rhombohedral Rb3MoO3F3 (R3, #146) / r2SCAN shifted to the HSE06 gap / threshold energy for direct absorption of 1 per micrometer: 5.67 eV / computed optical absorption onset relative to Eg: 0.10 eV / threshold energy for direct absorption of 10 per micrometer: 5.74 eV / direct contribution to the absorption coefficient at 589 nm: 0.00 per μm / limiting efficiency of a 0.5-micrometre-thick solar cell based on the direct absorption spectrum: 0.0 %
C28H28Cl6Fe2N4O2S2 (P-1) / r2SCAN+rVV10 shifted to the HSE06 gap / threshold energy for direct absorption of 1 per micrometer: 3.80 eV / computed optical absorption onset relative to Eg: 0.02 eV / threshold energy for direct absorption of 10 per micrometer: 3.86 eV / direct contribution to the absorption coefficient at 589 nm: 0.00 per μm / limiting efficiency of a 0.5-micrometre-thick solar cell based on the direct absorption spectrum: 0.3 %
BaLuCuFeO5 (P4mm) / r2SCAN+U shifted to the HSE06 gap / threshold energy for direct absorption of 1 per micrometer: 3.42 eV / computed optical absorption onset relative to Eg: 0.68 eV / threshold energy for direct absorption of 10 per micrometer: 3.42 eV / direct contribution to the absorption coefficient at 589 nm: 0.00 per μm / limiting efficiency of a 0.5-micrometre-thick solar cell based on the direct absorption spectrum: 1.2 %
monoclinic C11H15N5O3S (P2_1, #4) / r2SCAN+rVV10 shifted to the HSE06 gap / threshold energy for direct absorption of 1 per micrometer: 4.17 eV / computed optical absorption onset relative to Eg: 0.03 eV / threshold energy for direct absorption of 10 per micrometer: 4.19 eV / direct contribution to the absorption coefficient at 589 nm: 0.00 per μm / limiting efficiency of a 0.5-micrometre-thick solar cell based on the direct absorption spectrum: 0.0 %
trigonal Ni4Ta2O9 (P-3c1, #165) / r2SCAN+U shifted to the HSE06 gap / threshold energy for direct absorption of 1 per micrometer: 4.76 eV / computed optical absorption onset relative to Eg: 0.10 eV / threshold energy for direct absorption of 10 per micrometer: 4.97 eV / direct contribution to the absorption coefficient at 589 nm: 0.00 per μm / limiting efficiency of a 0.5-micrometre-thick solar cell based on the direct absorption spectrum: 0.0 %
orthorhombic Cs2Al2O(OH)6 (Aea2, #41) / r2SCAN shifted to the HSE06 gap / threshold energy for direct absorption of 1 per micrometer: 6.78 eV / computed optical absorption onset relative to Eg: 0.41 eV / threshold energy for direct absorption of 10 per micrometer: 7.77 eV / direct contribution to the absorption coefficient at 589 nm: 0.00 per μm / limiting efficiency of a 0.5-micrometre-thick solar cell based on the direct absorption spectrum: 0.0 %
orthorhombic AmVO4 (Fddd, #70) / r2SCAN shifted to the HSE06 gap / threshold energy for direct absorption of 1 per micrometer: 3.11 eV / computed optical absorption onset relative to Eg: 0.02 eV / threshold energy for direct absorption of 10 per micrometer: 4.51 eV / direct contribution to the absorption coefficient at 589 nm: 0.00 per μm / limiting efficiency of a 0.5-micrometre-thick solar cell based on the direct absorption spectrum: 2.3 %
NaLi2MnO4 (Pmn21) / r2SCAN+U shifted to the HSE06 gap / threshold energy for direct absorption of 1 per micrometer: 3.68 eV / computed optical absorption onset relative to Eg: 0.05 eV / threshold energy for direct absorption of 10 per micrometer: 3.81 eV / direct contribution to the absorption coefficient at 589 nm: 0.00 per μm / limiting efficiency of a 0.5-micrometre-thick solar cell based on the direct absorption spectrum: 0.6 %
tetragonal BaCaPa2O7 (I-4m2, #119) / r2SCAN shifted to the HSE06 gap + spin-orbit coupling / threshold energy for direct absorption of 1 per micrometer: 5.03 eV / computed optical absorption onset relative to Eg: 0.46 eV / threshold energy for direct absorption of 10 per micrometer: 5.78 eV / direct contribution to the absorption coefficient at 589 nm: 0.00 per μm / limiting efficiency of a 0.5-micrometre-thick solar cell based on the direct absorption spectrum: 0.0 %
BaMg2O3 (Immm) / r2SCAN shifted to the HSE06 gap / threshold energy for direct absorption of 1 per micrometer: 5.21 eV / computed optical absorption onset relative to Eg: 0.50 eV / threshold energy for direct absorption of 10 per micrometer: 5.86 eV / direct contribution to the absorption coefficient at 589 nm: 0.00 per μm / limiting efficiency of a 0.5-micrometre-thick solar cell based on the direct absorption spectrum: 0.0 %
monoclinic CuMgP4O12 (C2/c, #15) / r2SCAN shifted to the HSE06 gap / threshold energy for direct absorption of 1 per micrometer: 4.22 eV / computed optical absorption onset relative to Eg: 0.02 eV / threshold energy for direct absorption of 10 per micrometer: 4.30 eV / direct contribution to the absorption coefficient at 589 nm: 0.00 per μm / limiting efficiency of a 0.5-micrometre-thick solar cell based on the direct absorption spectrum: 0.0 %
PmNpO4 (P4/mbm) / r2SCAN shifted to the HSE06 gap (remark: 4f levels left out) / threshold energy for direct absorption of 1 per micrometer: 3.14 eV / computed optical absorption onset relative to Eg: 0.32 eV / threshold energy for direct absorption of 10 per micrometer: 4.03 eV / direct contribution to the absorption coefficient at 589 nm: 0.00 per μm / limiting efficiency of a 0.5-micrometre-thick solar cell based on the direct absorption spectrum: 2.7 %
orthorhombic K4TlCl5 (Immm, #71) / r2SCAN shifted to the HSE06 gap + spin-orbit coupling / threshold energy for direct absorption of 1 per micrometer: 4.42 eV / computed optical absorption onset relative to Eg: 0.08 eV / threshold energy for direct absorption of 10 per micrometer: 4.42 eV / direct contribution to the absorption coefficient at 589 nm: 0.00 per μm / limiting efficiency of a 0.5-micrometre-thick solar cell based on the direct absorption spectrum: 0.0 %
monoclinic K3PaF7 (Cm, #8) / r2SCAN shifted to the HSE06 gap / threshold energy for direct absorption of 1 per micrometer: 3.34 eV / computed optical absorption onset relative to Eg: 0.44 eV / threshold energy for direct absorption of 10 per micrometer: 5.13 eV / direct contribution to the absorption coefficient at 589 nm: 0.00 per μm / limiting efficiency of a 0.5-micrometre-thick solar cell based on the direct absorption spectrum: 1.0 %
monoclinic Ba2PbNpO6 (C2/m, #12) / r2SCAN shifted to the HSE06 gap / threshold energy for direct absorption of 1 per micrometer: 3.18 eV / computed optical absorption onset relative to Eg: 0.20 eV / threshold energy for direct absorption of 10 per micrometer: 3.29 eV / direct contribution to the absorption coefficient at 589 nm: 0.00 per μm / limiting efficiency of a 0.5-micrometre-thick solar cell based on the direct absorption spectrum: 2.9 %
trigonal Rb2Al2Sb2O7 (P-3m1, #164) / r2SCAN shifted to the HSE06 gap / threshold energy for direct absorption of 1 per micrometer: 4.82 eV / computed optical absorption onset relative to Eg: 0.17 eV / threshold energy for direct absorption of 10 per micrometer: 4.91 eV / direct contribution to the absorption coefficient at 589 nm: 0.00 per μm / limiting efficiency of a 0.5-micrometre-thick solar cell based on the direct absorption spectrum: 0.0 %
hexagonal CsGdO2 (P6_3/mmc, #194) / r2SCAN shifted to the HSE06 gap / threshold energy for direct absorption of 1 per micrometer: 4.41 eV / computed optical absorption onset relative to Eg: 0.21 eV / threshold energy for direct absorption of 10 per micrometer: 5.42 eV / direct contribution to the absorption coefficient at 589 nm: 0.00 per μm / limiting efficiency of a 0.5-micrometre-thick solar cell based on the direct absorption spectrum: 0.0 %
monoclinic Tl4ScBr7 (C2/m, #12) / r2SCAN+rVV10 shifted to the HSE06 gap / threshold energy for direct absorption of 1 per micrometer: 3.32 eV / computed optical absorption onset relative to Eg: 0.24 eV / threshold energy for direct absorption of 10 per micrometer: 4.14 eV / direct contribution to the absorption coefficient at 589 nm: 0.00 per μm / limiting efficiency of a 0.5-micrometre-thick solar cell based on the direct absorption spectrum: 1.8 %
hexagonal CsEuO2 (P6_3/mmc, #194) / r2SCAN shifted to the HSE06 gap / threshold energy for direct absorption of 1 per micrometer: 3.66 eV / computed optical absorption onset relative to Eg: 0.55 eV / threshold energy for direct absorption of 10 per micrometer: 3.77 eV / direct contribution to the absorption coefficient at 589 nm: 0.00 per μm / limiting efficiency of a 0.5-micrometre-thick solar cell based on the direct absorption spectrum: 0.8 %
Sr3Al2O5Cl2 (P212121) / r2SCAN shifted to the HSE06 gap / threshold energy for direct absorption of 1 per micrometer: 6.20 eV / computed optical absorption onset relative to Eg: 0.33 eV / threshold energy for direct absorption of 10 per micrometer: 7.12 eV / direct contribution to the absorption coefficient at 589 nm: 0.00 per μm / limiting efficiency of a 0.5-micrometre-thick solar cell based on the direct absorption spectrum: 0.0 %
triclinic C17H12O4 (P-1, #2) / r2SCAN+rVV10 shifted to the HSE06 gap / threshold energy for direct absorption of 1 per micrometer: 3.54 eV / computed optical absorption onset relative to Eg: 0.07 eV / threshold energy for direct absorption of 10 per micrometer: 3.57 eV / direct contribution to the absorption coefficient at 589 nm: 0.00 per μm / limiting efficiency of a 0.5-micrometre-thick solar cell based on the direct absorption spectrum: 1.1 %
monoclinic C12H14Cl2I4N2Pb (P2_1/c, #14) / r2SCAN+rVV10 shifted to the HSE06 gap / threshold energy for direct absorption of 1 per micrometer: 2.86 eV / computed optical absorption onset relative to Eg: 0.00 eV / threshold energy for direct absorption of 10 per micrometer: 3.63 eV / direct contribution to the absorption coefficient at 589 nm: 0.00 per μm / limiting efficiency of a 0.5-micrometre-thick solar cell based on the direct absorption spectrum: 5.8 %
LiBH4 (Pnma) / r2SCAN shifted to the HSE06 gap / threshold energy for direct absorption of 1 per micrometer: 8.46 eV / computed optical absorption onset relative to Eg: 0.03 eV / threshold energy for direct absorption of 10 per micrometer: 8.75 eV / direct contribution to the absorption coefficient at 589 nm: 0.00 per μm / limiting efficiency of a 0.5-micrometre-thick solar cell based on the direct absorption spectrum: 0.0 %
hexagonal Ca3Mn(SO4)2(OH)6·3H2O (P6_3/mmc, #194) / r2SCAN+U shifted to the HSE06 gap / threshold energy for direct absorption of 1 per micrometer: 4.91 eV / computed optical absorption onset relative to Eg: 0.28 eV / threshold energy for direct absorption of 10 per micrometer: 5.30 eV / direct contribution to the absorption coefficient at 589 nm: 0.00 per μm / limiting efficiency of a 0.5-micrometre-thick solar cell based on the direct absorption spectrum: 0.0 %
orthorhombic LiPa2TaO8 (Cmmm, #65) / r2SCAN shifted to the HSE06 gap / threshold energy for direct absorption of 1 per micrometer: 4.75 eV / computed optical absorption onset relative to Eg: 0.26 eV / threshold energy for direct absorption of 10 per micrometer: 5.14 eV / direct contribution to the absorption coefficient at 589 nm: 0.00 per μm / limiting efficiency of a 0.5-micrometre-thick solar cell based on the direct absorption spectrum: 0.0 %
monoclinic Cs3GaO3 (C2/m, #12) / r2SCAN shifted to the HSE06 gap / threshold energy for direct absorption of 1 per micrometer: 4.57 eV / computed optical absorption onset relative to Eg: 0.31 eV / threshold energy for direct absorption of 10 per micrometer: 4.88 eV / direct contribution to the absorption coefficient at 589 nm: 0.00 per μm / limiting efficiency of a 0.5-micrometre-thick solar cell based on the direct absorption spectrum: 0.0 %
KCaCrCl6 (P-31c) / r2SCAN+U+rVV10 shifted to the HSE06 gap / threshold energy for direct absorption of 1 per micrometer: 4.34 eV / computed optical absorption onset relative to Eg: 0.04 eV / threshold energy for direct absorption of 10 per micrometer: 5.06 eV / direct contribution to the absorption coefficient at 589 nm: 0.00 per μm / limiting efficiency of a 0.5-micrometre-thick solar cell based on the direct absorption spectrum: 0.0 %
rhombohedral RbCuCl2 (R-3m, #166) / r2SCAN+rVV10 shifted to the HSE06 gap / threshold energy for direct absorption of 1 per micrometer: 5.58 eV / computed optical absorption onset relative to Eg: 0.76 eV / threshold energy for direct absorption of 10 per micrometer: 5.97 eV / direct contribution to the absorption coefficient at 589 nm: 0.00 per μm / limiting efficiency of a 0.5-micrometre-thick solar cell based on the direct absorption spectrum: 0.0 %
monoclinic C8H6AgN3O2 (P2_1/c, #14) / r2SCAN+rVV10 shifted to the HSE06 gap / threshold energy for direct absorption of 1 per micrometer: 3.76 eV / computed optical absorption onset relative to Eg: 0.12 eV / threshold energy for direct absorption of 10 per micrometer: 4.46 eV / direct contribution to the absorption coefficient at 589 nm: 0.00 per μm / limiting efficiency of a 0.5-micrometre-thick solar cell based on the direct absorption spectrum: 0.4 %
tetragonal TlSn2Br5 (I4/mcm, #140) / r2SCAN+rVV10 shifted to the HSE06 gap / threshold energy for direct absorption of 1 per micrometer: 3.23 eV / computed optical absorption onset relative to Eg: 0.25 eV / threshold energy for direct absorption of 10 per micrometer: 3.31 eV / direct contribution to the absorption coefficient at 589 nm: 0.00 per μm / limiting efficiency of a 0.5-micrometre-thick solar cell based on the direct absorption spectrum: 2.5 %
tetragonal BaSr2GaO4F (I4/mcm, #140) / r2SCAN shifted to the HSE06 gap / threshold energy for direct absorption of 1 per micrometer: 5.88 eV / computed optical absorption onset relative to Eg: 0.15 eV / threshold energy for direct absorption of 10 per micrometer: 6.56 eV / direct contribution to the absorption coefficient at 589 nm: 0.00 per μm / limiting efficiency of a 0.5-micrometre-thick solar cell based on the direct absorption spectrum: 0.0 %
monoclinic C7H3NO6U (P2_1/c, #14) / r2SCAN+rVV10 shifted to the HSE06 gap / threshold energy for direct absorption of 1 per micrometer: 4.30 eV / computed optical absorption onset relative to Eg: 0.11 eV / threshold energy for direct absorption of 10 per micrometer: 4.61 eV / direct contribution to the absorption coefficient at 589 nm: 0.00 per μm / limiting efficiency of a 0.5-micrometre-thick solar cell based on the direct absorption spectrum: 0.0 %